DFT results

compound	functional	remark	density of states within about 0.4 eV of the Fermi level [states/eV per atom]
rock-salt zinc sulfide	DFT-PBEsol	doubtful	0.263